We ran PBEsol ΔSCF on r2SCAN+rVV10 geometries on an F atom (bonded to W; accepting an H bond from O; one of 5 alike) of intact adsorbed WF6 on hydroxyl-terminated α-Al$_2$O$_3$(0001) at a bridging OH coverage of 15.3 nm⁻² (coverage 0.73 per nm²) (remark: not checked against measurements; a bond of the surface opens; less sure, as electrons probably drifted into a level that the hole pulls down) and found that its core-level F 1s binding-energy shift (relative to F bonded to W in gaseous WF6) is -4.03 eV.
When an F atom (in a molecule with no bond to the surface; bonded to H; accepting an H bond from O, donating an H bond to O) of intact adsorbed HF on OH-terminated amorphous SiO$_2$ (4.1 OH nm⁻²) (coverage 0.69 per nm²) is calculated with PBEsol ΔSCF on r2SCAN+rVV10 geometries (remark: not checked against measurements; one small patch, and a learned potential made the glass; the surface is metastable, as it has a lower form), the core-level F 1s binding-energy shift (relative to F bonded to H in gaseous HF) is -1.74 eV.